Calculated properties

Task: estimate the HSEsol result for Ta incorporated on the Zr sublattice next to Sc incorporated on the Zr sublattice in monoclinic ZrO₂ (ground-state configuration in each charge state) (remark: not checked against measurements).
Answer: trace of the relaxation volume tensor for q = -1, EF at the VBM -0.7 Å3 and defect relaxation volume in charge state -1 at EF = E_CBM -1.8 Å3

Q: What does RPBE//rev-vdW-DF2 give for Ir(CH₂CHCH₂)(CO)₃* dissociation to Ir(CH₂CHCH)(CO)₃* + H* on CO/Ir(111) with 5.6 CO species/nm² (slab cell with a surface area of 1.61 nm²) (remark: a bond is so stretched that an adsorbate may be little more than its pieces; a ligand is bound by another atom than usual; an adsorbed state may be short-lived; the barrier may be far too high, as the path may not begin at the reactant's lowest pose)?
A: The forward activation barrier from the adsorbed reactant is 1.14 eV.

Task: estimate the rev-vdW-DF2//r²SCAN+rVV10 result for the reaction La(HCOO)2* + Cl* → La vacancy + LaCl(HCOO)2(g) at a top La atom (originally bonded to 8 Cl) on LaCl₃ (101̄0) surface (1.96 nm² slab cell) (remark: not checked against measurements).
Answer: desorption energy of the volatile etch product 4.51 eV

Task: estimate the r²SCAN+rVV10//rev-vdW-DF2 result for the sublimation Al2(C11H23NO3)2(Me)2(s) → Al2(C11H23NO3)2(Me)2(g) (C11H23NO3 has SMILES COCCN(CC(C)(C)[O-])CC(C)(C)[O-]) (P1̄ molecular crystal with 1 formula unit in the primitive unit cell) (remark: the same calculation in rev-vdW-DF2 missed its lab check on differences between like compounds).
Answer: static sublimation energy without vibrational contributions 204.7 kJ mol⁻¹ and heat of sublimation at 298 K 198.3 kJ mol⁻¹

Task: estimate the r2SCAN meta-GGA result for O incorporated on the P sublattice next to N incorporated on the P sublattice in cubic InP in F4̄3m, cubic (charge state -1) (remark: such values missed their lab check, which had only other elements; one k-point can split like atoms by about 0.3 eV).
Answer: initial-state P 2p core-level shift ΔEB with respect to the perfect crystal for the atom at 5.6 Å from the defect centre -0.21 eV, initial-state P 2p core-level shift ΔEB with respect to the perfect crystal for the atom at 6.1 Å from the defect centre -0.24 eV and initial-state P 2p core-level shift ΔEB with respect to the perfect crystal for the atom at 6.4 Å from the defect centre -0.24 eV

Task: estimate the DD-PBE0 on HSE06 geometries result for La incorporated on the Hf sublattice next to C incorporated on the O sublattice in baddeleyite-type HfO₂ (charge 0, spin 1/2, on the O site with 4 Hf at a mean 2.20 Å, about C1 symmetry, nucleus: O with 1 C at 1.40 Å and 3 Hf at 2.21 to 2.38 Å, 1.4 Å from the atom with the most spin).
Answer: a_iso(¹⁷O) -21.1 MHz, anisotropic ¹⁷O hyperfine coupling constant b (A∥ = a + 2b) -32.6 MHz, CQ(¹⁷O) -7.13 MHz and ∫(ρ↑ − ρ↓) dV over the atom's Voronoi cell 0.183 electrons

Task: estimate the TASK result for N on O's site near the interface of amorphous HfO2 on amorphous In3GaZn2O8 (6.4 Å into the amorphous In3GaZn2O8 from interface 1, at a site bonded to 1 Ga + 2 In + 1 Zn) (remark: one site in one model; includes a wider rearrangement of the stack; not converged with the cell's size; its depth differs with its charge; the same calculation in HSE06 missed its lab check).
Answer: effective U for charge state +4 -0.22 eV and effective U for charge state +3 0.51 eV

Task: estimate the HISS result for interstitial In near the interface of amorphous Al2O3 on amorphous InGa3Zn2O8 (1.7 Å into the amorphous InGa3Zn2O8 from interface 1, bonded to 5 O at charge +3, bonded to 3 O + 1 Zn at charge +1) (remark: one site in one model; includes a wider rearrangement of the stack; not converged with the cell's size; the same calculation in HSE06 missed its lab check).
Answer: effective U for charge state +2 -0.91 eV

Task: estimate the r2SCAN meta-GGA result for a free-standing 2.9 nm thick (0001) film of Re in P63/mmc (13 atomic layers, 300 K, current along [11-20], by projection on atomic spheres) (remark: a lower magnetic state may have been missed).
Answer: G_layer/G_total (ballistic, layer 7 from the top) 8.6 %

Task: estimate the DFT (PBEsol) result for the band of the O-H stretch of weakly hydrogen-bonded OH bonded to Ga (one mode per cell) at the reacting site before the step O-H* + SiH3(NiPr2) → O-SiH3* + HNiPr2 on amorphous InGaZnO4 with 6.9 OH per nm² (1.2 nm² cell) (remark: not checked against measurements; one small patch, and a learned potential made the glass).
Answer: IR band intensity per simulation cell (electric field along the surface normal) 0.0 km/mol

Task: estimate the r2SCAN meta-GGA result for the H interstitial next to a Si vacancy defect in alpha-quartz SiO₂ (N↑ − N↓ equivalent to 2 μB at q = +1 and 1 μB at q = 0) (remark: one vibration describes it poorly; such values missed their lab check).
Answer: ħω_eff, charge state q = +1, along the +1/0 configuration coordinate 52 meV, Huang–Rhys factor in charge state 0, starting from the geometry of charge state +1 65, ħω_eff, charge state q = 0, along the +1/0 configuration coordinate 60 meV and PL FWHM (0 K, electron capture, initial charge +1) 0.51 eV

Q: What does r²SCAN+rVV10 give for Pr-doped polar orthorhombic Hf₀.₅Zr₀.₅O₂ (Pca2₁) with Pr on 6.25% of cation sites and charge-compensating vacancies on 1.56% of O sites (cell relaxed to zero stress, single Hf₁₅Zr₁₅Pr₂O₆₃ SQS, all units switched together through Pbcm, oxygen penetrating the cation planes) (remark: not checked against measurements)?
A: The polarization switching barrier is 136.6 meV per formula unit, the energy difference between the reversed and initial states at fixed dopant positions is 5.2 meV per formula unit and the spontaneous polarization Ps (half the switched charge along c) is 65.3 μC/cm2.

Q: What does r²SCAN with HSE06 band edges give for Cr on Zn's site in zinc-blende ZnS in F-43m (remark: this method missed its lab check)?
A: The lowest stable defect charge state is -1 e.

Task: estimate the RPBE result for diffusion of the interstitial C along the Σ9 (221)[1-10] symmetric tilt grain boundary in CsCl-type RuAl (remark: not checked against measurements).
Answer: defect segregation energy with respect to bulk RuAl (negative = bound) -0.87 eV

Task: estimate the rev-vdW-DF2 result for the reaction Ru(CH2CHCH2)2(cod)* → Ru(CH2CHCH2)(CH2CHCH)(cod)* + H* on Ru(0001) precovered with 7.5 NH per nm² (1.59 nm² cell, cod: 1,5-cyclooctadiene) (remark: this method missed its lab check on clean surfaces' barriers; the layer has a lower arrangement that the search missed).
Answer: forward activation barrier from the adsorbed reactant 0.20 eV

Q: What does rev-vdW-DF2 give for the reaction Al(dmap)I2* → Al(dmap)I* + I* on Al-terminated NiAl(100) (dmap: 1-dimethylamino-2-propoxide) (remark: this method missed its lab check; no saddle, as the path falls straight to the products)?
A: The barrier along the proposed path, relative to the adsorbed reactant is 0.06 eV and the E_max of the proposed path vs. gas-phase reactant is -2.87 eV.

Q: What does HSE06 on r²SCAN geometries give for an O atom (bonded to 1 In and 3 Zn; 2.68 Å from the defect) at an O vacancy with one H 2.5 Å away (charge -1; as H on metal; the missing O was bonded to 1 In and 3 Zn; the metals nearest to the vacant site are In at 1.6 Å, Zn at 1.8 Å, Zn at 1.8 Å, Zn at 2.1 Å and In at 3.4 Å) in amorphous In-Zn oxide (In:Zn = 1:2) (remark: such values missed their lab check; a learned potential made the glass; it may ionize in a larger cell; metals trap two of the electrons, and in HSE06 such forms are almost never as stable as charge +1)?
A: The ¹⁷O quadrupolar coupling constant C_Q is -3.44 MHz.

Q: What does r²SCAN+rVV10 give for acetic acid adsorbed on fluorinated α-Al2O3(1-102), with 8.2 terminal F and 8.2 bridging F per nm² (non-dissociative adsorption, θ = 0.82 nm⁻²) (remark: not checked against measurements; the surface is metastable, as it has a lower form; a bond of the surface opens)?
A: The adsorbate binding energy Eb (more negative = stronger binding) is -2.51 eV.

Task: estimate the rev-vdW-DF2 result for an ordered monolayer of the phosphonic acid C12H27O3P (R-PO(OH)2 → RPO3* + H2, R = dodecyl) on clean Pt(111) (coverage 3.75 molecules nm⁻², 1 per surface cell) (remark: not checked against measurements).
Answer: ΔE_rxn per molecule (vs uncoated surface + gas, negative if favourable) -0.73 eV, energy change per unit area on reaction of the gas with the uncoated surface (negative if energy is released) -2.8 eV/nm² and work function of the surface without the monolayer 5.99 eV

Task: estimate the r²SCAN+rVV10 on rev-vdW-DF2 geometries result for an ordered monolayer of the sulfonic acid C6H6O3S (R-SO3H → RSO3* + H*, R = phenyl, H* on a surface anion) on bare tetragonal SrTiO3(001), SrO-ended (remark: this kind of calculation missed its lab check; at one density or more, includes a rearrangement of the surface).
Answer: most stable coverage by energy per molecule (among 2.2, 3.3 and 4.95) 2.20 molecules/nm²

Task: estimate the spin-polarized r²SCAN+rVV10 on geometries relaxed without spin result for an orthorhombic (Pca2_1) Hf₀.₅Zr₀.₅O₂(001) ferroelectric capacitor with O-terminated IrO₂(100) electrodes at zero bias (8 cation planes thick, ordered alloy, rutile IrO2 strained to fit the film, abrupt single-domain model, polarization counted from cubic fluorite, with 1/2 O added for each outermost cation at its top interface, polarized toward the top interface) (remark: the same calculation in HSE06 missed its lab check; an electrode reconstructed).
Answer: EC − EF at the interface that the polarisation points away from 3.69 eV, electron injection barrier at the electrode to which the polarization points 4.44 eV, EF − EV at the interface that the polarisation points away from 0.97 eV and Schottky barrier for holes ΦBp (P toward the contact) 0.21 eV

Q: What does rev-vdW-DF2 give for SiH₂I adsorbed on Ni-terminated δ-Ni₂Si(100) (axes b < a < c) precovered with 5.7 CO per nm² (slab cell with a surface area of 1.05 nm²) (remark: this method missed its lab check on clean surfaces; the layer rearranges into a higher form than its reference, and a lower one may exist; a pose with a barely broken bond is lower; an adsorbed state may be short-lived)?
A: The change in adsorbate binding energy from the clean surface (positive = weakened, negative = strengthened) is 0.73 eV.

Q: What does r²SCAN+rVV10 give for the reaction Pb* + F* + Zn(C2H5)2(g) → Pb(C2H5)* + ZnF(C2H5)(g) at a top Pb atom (originally bonded to 7 F) on β-PbF₂(111) surface (1.35 nm² slab cell) (remark: not checked against measurements; may include a rearrangement of the surface)?
A: The ΔE_uptake of the ligand is 0.92 eV.

Task: estimate the r2SCAN meta-GGA result for Ag diffusion by exchange with a vacancy in ScAl in Pm3̄m, cubic (occupying the Sc lattice site, associated with a missing Sc atom).
Answer: Bader atomic charge of silver in the transition-state configuration -1.08 e, m_Ag at the TS 0 Bohr magnetons, saddle-point relaxation volume -5.6 Å3, d_min(Ag-Al) at the TS 2.71 angstrom and d_min(Ag-Sc) at the TS 2.94 angstrom

Task: estimate the r²SCAN+rVV10 result for the band of the rock of GeH2 bonded to two Ge (mixed with the rock of GeH2 bonded to Ge; one mode per cell) at the reacting site after the step Ge2H6(g) → Ge2H5* + H* (at neighbouring atoms of two dimers in one row (bare Si and bare Ge)) on clean Si(001)-2×1 (2.4 nm² cell) (remark: the product may have lower forms; less sure, as it couples to atoms that were held).
Answer: ω_harm 330 1/cm and harmonic frequency ω of the deuterated analog (D for H) 240 1/cm

Task: estimate the LAK on r²SCAN geometries result for an O atom (bonded to 3 In; 3.04 Å from the defect) at an O vacancy (charge +2; the missing O was bonded to 4 In; nearest metals In at 2.3 Å, In at 2.5 Å, In at 2.5 Å, In at 3.1 Å and In at 3.6 Å) in amorphous In-Ga-Zn oxide (In:Ga:Zn = 10:1:1) (remark: such values missed their lab check; a learned potential made the glass).
Answer: ¹⁷O quadrupolar coupling constant C_Q 4.25 MHz

Task: estimate the r2SCAN meta-GGA result for an O atom (bonded to 4 In; 2.58 Å from the defect) at an O vacancy holding two H (charge 0; as two H on metals; the missing O was bonded to 4 In; nearest metals In at 1.9 Å, In at 2.1 Å, In at 2.4 Å, In at 2.6 Å and In at 3.4 Å) in amorphous InZnO_x (In/Zn = 2/1) (remark: such values missed their lab check; a learned potential made the glass).
Answer: ¹⁷O quadrupolar coupling constant C_Q 1.81 MHz and asymmetry ηQ of the quadrupole coupling tensor 0.44

Task: estimate the HSE06 on r²SCAN+rVV10 geometries result for planar-constrained hexagonal h-Al₀.₇₅Sc₀.₂₅N doped with Hf on 6.25% of cation sites and charge-balanced by 2.08% cation vacancies (epitaxial constraint: wurtzite-phase (0001), biaxial strain -1%, single quasirandom configuration, Al₃₂Sc₁₂Hf₃N₄₈) (remark: this method missed its lab check).
Answer: calculated bandgap energy (counting any defect levels) 2.74 eV

Q: What does HSE06 hybrid DFT give for the H interstitial in tungstenite (WS₂) in P6₃/mmc, hexagonal (N↑ − N↓ equivalent to 1 μB at q = 0 and 0 μB at q = -1) (remark: such energies were too low in their lab check)?
A: The vertical emission energy for radiative electron capture at charge state 0 is 0.22 eV, the optical ionization energy (vertical) for electron detrapping from charge -1 is 0.47 eV, the Eem^vert (h⁺ capture, initial q = -1) is 1.05 eV and the vertical absorption energy for exciting a valence band electron to the defect at charge 0 is 1.29 eV.

Task: estimate the r²SCAN+rVV10 result for a neutral In atom on Si's site in adsorbate-free Si(001)-(2×1) strained biaxially by +1.5% in the surface plane (in-plane supercell area 2.44 nm²) (remark: this method missed its lab check; a bare dimer is flat rather than buckled in some state; may include the trapping of the dopant's carrier; on this stretched face a flat dimer may be lower).
Answer: layer-9-to-top-layer segregation energy, negative values favour segregation -1.71 eV, segregation energy from the ninth to the third atomic layer (between the dimer rows), negative if favourable -0.67 eV, ΔE_seg (L9 → L4, trough site between dimer rows), <0 favourable -0.48 eV and segregation energy from layer 9 to layer 6, negative if favorable -0.11 eV

Q: What does G0W0@ωB97X-D3(BJ)//ωB97X-D3(BJ) give for gaseous RhI2 (name: rhodium diiodide) (remark: not checked against measurements; a ground state's spin is unsure)?
A: The ionisation energy of occupied level 7, counted from the highest, degenerate levels grouped is 10.7 eV, the ionisation energy of occupied level 8, counted from the highest, degenerate levels grouped is 10.9 eV, the ionisation energy of occupied level 9, counted from the highest, degenerate levels grouped is 11.5 eV, the ionisation energy of occupied level 10, counted from the highest, degenerate levels grouped is 12.4 eV, the ionisation energy of occupied level 11, counted from the highest, degenerate levels grouped is 13.0 eV and the ionisation energy of occupied level 12, counted from the highest, degenerate levels grouped is 13.8 eV.

Task: estimate the RPBE result for W at the coincidence boundary between Cu (111) and Ru (0001) (area per solute 0.72 nm², surface cell ratio 13:12, relative rotation 16.1°, residual Ru strain -2.7% / -2.7%) (remark: not checked against measurements; an idealized interface, with no sites tried inside the Ru).
Answer: segregation energy at the preferred site with respect to the substitutional position in bulk Cu (negative = exothermic) -1.41 eV